{"formula": "beta-trisilicon tetranitride", "sg": "P63/m, no. 176", "case": "Rh replacing Si", "xc": "r²SCAN", "nearest-neighbour distance dNN of Rh (neighbour: N), charge -2 [Å]": 2.00, "distance of the Rh atom from the lattice site, charge -2 [Å]": 0.23, "nearest-neighbour distance dNN of Rh (neighbour: N), charge -4 [Å]": 2.06, "distance of the Rh atom from the lattice site, charge -4 [Å]": 0.71, "nearest-neighbour distance dNN of Rh (neighbour: N), charge -5 [Å]": 2.04, "distance of the Rh atom from the lattice site, charge -5 [Å]": 0.76}
{"formula": "alpha-aluminium oxide", "case": "Al self-interstitial, charge 0, spin 1/2, about C3 symmetry, nucleus: O with 3 Al at 1.75 to 1.80 Å, 2.94 Å from the atom with the most spin, mean of 3 alike", "xc": "PBEsol on HSE06 geometries", "remark": "the state is in doubt", "¹⁷O isotropic hyperfine coupling constant [MHz]": -34.1, "uniaxial hyperfine constant b of the oxygen-17 nucleus (A∥ = a + 2b) [MHz]": -6.70, "atomic spin population (Voronoi partitioning) [electrons]": 0.051}
{"formula": "C substituting for S in free-standing monolayer 1T-PtS2", "xc": "r2SCAN+rVV10 + SOC", "remark": "such values missed their lab check", "(0/+) CTL above the VBM [eV]": -0.26, "(0/+) CTL below the CBM [eV]": 2.28, "(+1/0) transition level referenced to vacuum [eV]": -6.86, "(−/0) CTL above the VBM [eV]": 1.92, "(−/0) CTL below the CBM [eV]": 0.10, "(0/-1) transition level referenced to vacuum [eV]": -4.68}
{"formula": "otherwise hydrogen-terminated Si(110) surface", "case": "reaction GeCl4(g) → GeCl3* + Cl* (dissociative adsorption) at two bonded surface atoms (bare Si and bare Si), A = 1.25 nm² per surface cell", "xc": "r2SCAN+rVV10", "zero-point energy correction to the activation energy from the adsorbed state [eV]": 0.00, "ΔZPE of the transition state relative to the separated reactants [eV]": 0.01, "ZPE shift of the initial-state adsorption energy (before reaction) [eV]": 0.01, "change in zero-point energy from the separated reactants to the product [eV]": 0.05}
{"formula": "4H-carborundum", "case": "Li replacing Si, 4H polytype, quasicubic silicon site, -3 charge state, without phonon-electron scattering, orientational average", "xc": "HSE06 (partly with r2SCAN force constants) + T-matrix and Boltzmann transport", "remark": "the same calculation in r2SCAN missed its lab check on dopants that give free carriers; the defect's scattering is probably a little low", "defect concentration nd that lowers κL by 10% at 300 K [cm⁻³]": 1.4e+19, "defect concentration nd that lowers κL by 50% at 300 K [cm⁻³]": 2e+20}
{"formula": "gas-phase reaction ZnH(OiPr) → Zn + iPrOH", "xc": "transition-state theory on PBE0-D3(BJ)", "remark": "not checked against measurements", "log10 of the high-pressure-limit rate constant in s⁻¹ at 200 °C": -14.4, "log10 of the high-pressure-limit rate constant in s⁻¹ at 300 °C": -9.5, "log10 of the high-pressure-limit rate constant in s⁻¹ at 400 °C": -5.9}
{"formula": "a-In–Ga–Zn–O with cation ratio In:Ga:Zn = 1:3:2", "case": "O atom (neighbours Ga at 1.86 Å (which has 5 O), Ga at 1.87 Å (4 O), In at 2.18 Å (5 O)), melt-quench model no. 3, without defects, 1 eV smearing, energy calibration from the experimental ZnO peak position", "xc": "r2SCAN with a full core hole", "remark": "such values missed their lab check; a learned potential made the glass", "X-ray absorption onset E_onset at the O K edge (0.25 Mb criterion) [eV]": 531.94, "absorption-weighted mean photon energy ⟨E⟩ at the O K edge from 528 to 548 eV [eV]": 538.66, "1st peak energy in O K-XANES (of 3 peaks) [eV]": 534.8, "energy of the 2nd of 3 maxima in the oxygen K-edge X-ray absorption spectrum [eV]": 538.6, "energy of the 3rd of 3 absorption maxima at the oxygen K edge [eV]": 540.6}
{"formula": "gas-phase ion-pair formation e⁻ + n-C3F7OCH3 → CH3OCFCF2CF3⁺ + F⁻ + e⁻", "case": "parent molecule: heptafluoropropyl methyl ether", "xc": "r2SCAN-D4//ωB97X-D3(BJ)", "remark": "not checked against measurements", "thermochemical threshold at 0 K [eV]": 9.22}